## monoclinic PdFe$_{2}$Nb$_{8}$Sb$_{4}$ [No. 5], Ti$_{Nb}$, site fraction 1/16
optB88-vdW results
average DOS within approximately ±0.4 eV of the Fermi level: 0.768 states/eV per atom

## orthorhombic GaCu$_{2}$AgS$_{4}$ [No. 31], V$_{Ga}^{0}$, 32-atom supercell
DFT-PBEsol results
average DOS within approximately ±0.4 eV of the Fermi level: 0.638 states/eV per atom

## (0 0 1) monoclinic Cu$_{8}$AuNi$_{2}$ surface [No. 12], slab thickness = 16.5 Å
r2SCAN+rVV10 results
work function Φ: 4.5 eV

## Y2Au4Zn5 [Fmmm], neutral Zn vacancy (site 1 of 3), 33-atom cell, from the pure elements
DFT-PBEsol results
energy of formation: 1.1 eV

## ZrAuGa [P63mc], (11-20) surface, 6.5 Å film
AM05 results
remark: doubtful: it includes the strain energy of another functional's geometry
E$_{surf}$: 1.9 J m-2

## trigonal Al$_{2}$WV$_{3}$C$_{2}$ [No. 156]
PET-OMAD-S (machine-learned potential) results
Voigt–Reuss–Hill shear modulus: 118.2 GPa
E$_{VRH}$: 290.3 GPa
c$_{11}$: 315.2 GPa
c$_{12}$: 95.39 GPa
c$_{13}$: 112.3 GPa
c$_{33}$: 328.3 GPa

## hexagonal InRuMg$_{2}$ [No. 194]
MACE-MPA-0 (machine-learned potential) results
lowest Γ-point phonon frequency excluding acoustic modes (imaginary reported as negative): 59.20 cm-1

## Mn3Co5Ni2 [P4/mmm], (110) surface, 6.9 Å film
DFT-PBEsol results
remark: not the ground state
work function Φ: 4.6 eV

## Hf4O2N3 [Cm]
mBEEF results
remark: doubtful: it includes the strain energy of another functional's geometry
E$_{mix}$ (ref. Hf$_{4}$O$_{5}$ and Hf$_{4}$N$_{5}$, both I4/m): -138.9 meV/atom

## (0 0 1) orthorhombic PtZrSi$_{2}$ surface [No. 63], slab thickness = 3.9 Å
hybrid DFT (HSE06) results
work function Φ: 4.4 eV

## triclinic Pt$_{2}$SnTiSe$_{8}$ [No. 2]
rVV10 results
average DOS within approximately ±0.4 eV of the Fermi level: 0.325 states/eV per atom

## cubic PbZnSi [No. 216]
TM results
V/N: 23 Å³/atom

## Ba6Ni5O15 [R32], Ag substituting for Ni (site 2 of 3), 1 in 5
DFT-PBEsol results
substitution energy E$_{sub}$: 3.4 eV

## In7AsSb6 [I-4m2], neutral As-on-In antisite (site 2 of 4), 28-atom cell, from the pure elements
PET-OMAD-S (machine-learned potential) results
energy of formation: 1.1 eV

## orthorhombic Cu$_{2}$Ba$_{2}$SO$_{3}$ [No. 69]
hybrid DFT (HSE06) results
remark: doubtful: the cell and its end members may not have kept one structure
E$_{mix}$ (ref. BaCuO$_{2}$ and BaCuS$_{2}$, both P4/mmm): 149.4 meV/atom

## orthorhombic SnCdKCs [No. 38], V$_{K}^{0}$, 32-atom supercell
EV93 results
calculated largest E$_{g}$ near the Fermi energy: 0.287 eV
calculated E$_{LUMO}$ − E$_{HOMO}$: 0.000 eV

## (1 0 0) tetragonal GaSc$_{5}$Te$_{4}$ surface [No. 87], slab thickness = 9.1 Å
mBEEF results
remark: doubtful: it includes the strain energy of another functional's geometry
E$_{surf}$: 0.8 J m-2

## (1 1 0) cubic Al$_{2}$FeMn surface [No. 225], slab thickness = 4.1 Å
WC results
average DOS within approximately ±0.2 eV of the Fermi level: 0.632 states/eV per atom
degree of spin polarisation around E$_{F}$: -29.33 %
maximum site-projected spin moment: 2.794 μB

## GdPd2In [Fm-3m], (110) surface, 9.5 Å film
PET-OMat-S (machine-learned potential) results
E$_{surf}$: 0.8 J m-2

## (1 1 0) orthorhombic AlIn$_{2}$P$_{3}$ surface [No. 36], slab thickness = 11.9 Å
PET-OMat-S (machine-learned potential) results
E$_{surf}$: 0.6 J m-2

## Ni2CuAl4 [R3m]
EAM (force field) results
remark: doubtful: it relaxed to a cell whose proportions differ from the given one's by over 8%; without LO-TO splitting
maximum zone-center phonon frequency (no LO-TO splitting): 295 cm-1

## orthorhombic Rh$_{5}$Ti [No. 65], Zr$_{Ti}$, site fraction 1/6
DFT-PBEsol results
substitution energy E$_{sub}$: 0.1 eV

## tetragonal Al$_{4}$Ta$_{2}$Sc [No. 139], Hf$_{Ta}$, site fraction 1/8
DFT (r2SCAN) results
substitution energy E$_{sub}$: 0.2 eV

## tetragonal Pd$_{4}$BaGe$_{4}$ [No. 87]
MACE-MPA-0 (machine-learned potential) results
ΔE$_{f}$: -0.5 eV/atom

## (0001) rhombohedral Mo$_{2}$TaTi$_{2}$ surface [No. 166], slab thickness = 4.6 Å
MACE-MPA-0 (machine-learned potential) results
E$_{surf}$: 2.1 J m-2

## monoclinic TiZr$_{2}$GeO$_{8}$ [No. 12], V$_{Zr}^{0}$, 36-atom supercell
DFT (r2SCAN) results
calculated E$_{LUMO}$ − E$_{HOMO}$: 0.464 eV

## SrMg2PtIn [I4mm], neutral Mg-on-Pt antisite, 25-atom cell, from the pure elements
vdW-DF2 results
remark: doubtful: it includes the strain energy of another functional's geometry
energy of formation: 3.0 eV

## monoclinic IrCo$_{2}$Mo$_{2}$Si$_{4}$ [No. 8]
DFT (r2SCAN) results
ΔE$_{f}$: -0.3 eV/atom

## Ba2LiAg3In3Ge [P-4m2]
DFT-PBEsol results
reflectance at 589 nm: 64.36 %
RI at 589 nm: 1.667
optical constant k at λ = 589 nm: 3.405
RI at 193 nm: 0.861
optical constant k at λ = 193 nm: 1.628

## La4O [Pm-3m], F substituting for O, 25% F
PBEsol+D3 results
average DOS within approximately ±0.4 eV of the Fermi level: 1.043 states/eV per atom

## AlV$_{2}$C MAX phase [No. 194], Cl$_{C}$, site fraction 1/8
DFT-PBEsol results
substitution energy E$_{sub}$: 3.1 eV

## CsIF6 [R-3]
r2SCAN+SOC results
remark: doubtful
average electron effective mass: 3.88 m_0